Simulation summary

DFT-LDA gives Mg3NCl2I (Pm) a formation energy of -1.34 eV per atom. GGA-PBEsol gives GePb3C3Sn (Amm2) (remark: without LO-TO splitting) a highest zone-center phonon frequency of 468 cm⁻¹.